Simulation summary

1. CaCu2Al (space group R3m): SevenNet-0 (machine-learned potential) volume 19.7 Å³ per atom
2. K1 Sc1 Se2 (space group P-3m1): PET-OMat-S (machine-learned potential) volume 26.9 Å³ per atom
3. Na2CdBr3Cl (space group Amm2): DFT (LDA) volume 26.0 Å³ per atom
4. Cu4 Ga4 Y3 (space group Immm): DFT-PBEsol volume 17.5 Å³ per atom